Calculated properties

r2SCAN predicts that an O atom (bonded to 2 Ga and 1 Zn; 3.82 Å from the defect) at an O vacancy (charge +2; the missing O was bonded to 1 In, 1 Ga and 1 Zn; nearest metals Ga at 2.4 Å, Zn at 2.6 Å, In at 2.6 Å, Ga at 2.8 Å and Ga at 2.9 Å) in non-crystalline In–Ga–Zn oxide with [In]:[Ga]:[Zn] = 1:4:1 (remark: not checked against measurements; a learned potential made the glass; without the cell's charged background, about 0.2 eV higher per unit of positive charge; with the core hole its sign may differ) has an initial-state O 1s binding-energy shift (relative to its element's mean in the defect-free film) of -0.05 eV and an initial-state O 1s binding-energy shift (relative to the same atom without the defect) of 0.33 eV.
PW6B95-D3(BJ)//ωB97X-D3(BJ) predicts that the gas-phase ligand exchange TaH3Cp2 + Al(CH3)3 → TaH2(CH3)Cp2 + AlH(CH3)2 (remark: not checked against measurements) has an activation enthalpy at 298 K (from separated reactants, singlet path) of 95.6 kJ/mol.
PBEsol on r2SCAN geometries gives Mg_i in amorphous TaC (relaxation started from the biggest holes in the network, averaged over sites) (remark: not checked against measurements; a learned potential made the glass; an estimate, as the glass settled further at some sites; the glass settled further at some sites) a solution energy (against bulk Mg) of -0.77 eV.
r2SCAN+rVV10 gives acetic acid adsorbed on hydroxylated α-Al2O3(0001), with 5.1 terminal OH and 5.1 bridging OH per nm² (adsorbed as the whole molecule, 0.73 per square nanometre) (remark: not checked against measurements; a bond of the surface opens) an adsorption energy (negative if bound) of -1.54 eV.
binary-encounter-Bethe (BEB) theory on G0W0 levels//ωB97X-D3(BJ) predicts that gaseous Mo(PhEt)(CO)3 (name: tricarbonyl(ethylbenzene)molybdenum) (remark: not checked against measurements) has an electron-impact ionization rate coefficient (Maxwellian electrons, kT = 2 eV) of 2.1e-15 m³/s, an electron-impact ionization rate coefficient (Maxwellian electrons, kT = 3 eV) of 1.1e-14 m³/s, an electron-impact ionization rate coefficient (Maxwellian electrons, kT = 5 eV) of 5.6e-14 m³/s and an electron-impact ionization rate coefficient (Maxwellian electrons, kT = 10 eV) of 2.6e-13 m³/s.
DD-PBE0 on HSE06 geometries predicts that a substitutional beryllium impurity at the gallium site neighboring a substitutional iron impurity at the gallium site in monoclinic Ga$_2$O$_3$ (charge -1, spin 5/2, on the Ga site with 4 O at a mean 1.84 Å and the Ga site with 6 O at a mean 2.00 Å, about C1 symmetry, nucleus: O with 3 Ga at 1.87 to 2.08 Å and 1 Fe at 2.13 Å, 2.13 Å from the atom with the most spin) has an isotropic ¹⁷O hyperfine coupling a of -9.30 MHz, an axial ¹⁷O hyperfine coupling b (A∥ = a + 2b) of -2.49 MHz, a quadrupole coupling eQVzz/h of ¹⁷O of -3.00 MHz and a net spin on the atom (in its Voronoi cell) of 0.066 electrons.
rev-vdW-DF2 gives an ordered monolayer of the thiol C7H8S (R-SH → RS* + ½ H2, R = benzyl) on clean Ir(111) single-crystal surface (Γ = 3.93 molecules nm⁻², 2/cell) a mean number of bonds to the surface of 3 per molecule and a mean bond length from the molecule's S to the surface's Ir of 2.53 Å.
r2SCAN gives a substitutional aluminum impurity at the hafnium site neighboring a copper interstitial defect in monoclinic HfO$_2$ (#14) (net charge -2 e) (remark: such values missed their lab check) an initial-state O 1s binding-energy shift from the perfect crystal (one atom 3.1 Å from the defect's centre, the lower in value of 2 sorts there) of -1.01 eV, an initial-state O 1s binding-energy shift from the perfect crystal (one atom 3.1 Å from the defect's centre, the higher in value of 2 sorts there) of -0.31 eV, an initial-state O 1s binding-energy shift from the perfect crystal (mean over 2 atoms 3.3 Å from the defect's centre) of -0.34 eV, an initial-state O 1s binding-energy shift from the perfect crystal (one atom 3.7 Å from the defect's centre) of -0.49 eV, an initial-state O 1s binding-energy shift from the perfect crystal (one atom 4.1 Å from the defect's centre) of -0.62 eV and an initial-state O 1s binding-energy shift from the perfect crystal (one atom 5.6 Å from the defect's centre) of -0.59 eV.
r2SCAN on HSE06 geometries gives a ruthenium interstitial defect in 4H-SiC (#186) (4H polytype, charge -1, spin 1/2, about C1 symmetry, nucleus: Ru with 4 C at 2.00 to 2.17 Å and 6 Si at 2.16 to 2.48 Å, part of the defect and with the most spin) (remark: not checked against measurements) a quadrupole coupling eQVzz/h of ¹⁰¹Ru of 96.1 MHz.
B3LYP-D4/C-PCM predicts that the transition state in the aqueous cleavage of the Si-Si bond of SiH3-SiH3 (a cluster model of silicon) by HF2⁻ (6 further explicit waters, etchant at 1 mol/L, direct path with no adduct; at this point: Si-F forms, Si-Si breaks and 2 H transfers) has a Si-Si distance (bond to the leaving group) of 3.335 Å, a magnitude of the imaginary frequency of 765 cm-1, a Si-F distance (forming bond) of 1.654 Å and an angle between the forming bond and the bond to the leaving group of 169 degrees.
HSE06 on r2SCAN geometries predicts that an O atom (bonded to 1 In and 2 Zn; 3.65 Å from the defect) at an O vacancy with one H 3.8 Å away (charge -1; as H on metal; the missing O was bonded to 3 In and 1 Zn; the metals nearest to the vacant site are Zn at 1.8 Å, In at 1.8 Å, In at 2.2 Å, Zn at 2.9 Å and In at 3.2 Å) in amorphous oxide of In and Zn in the atomic ratio 2:1 (remark: such values missed their lab check; a learned potential made the glass; it may ionize in a larger cell; metals trap two of the electrons, and in HSE06 such forms are almost never as stable as charge +1) has a quadrupole coupling C_Q of ¹⁷O of 3.98 MHz.
optB88-vdW//rev-vdW-DF2 gives the reaction Ru(CH2CHCHCH2)(PhEt)* → Ru(cyclo[C(CHCH3)CHCHCHCHCH])(CH2CHCHCH2)* + H* on Ru(0001) (PhEt: ethylbenzene) (remark: the same calculation in rev-vdW-DF2 missed its lab check; a bond is so stretched that an adsorbate may be little more than its pieces; the barrier may be far too high, as the path may not begin at the reactant's lowest pose) an activation barrier from the adsorbed reactant of 0.67 eV.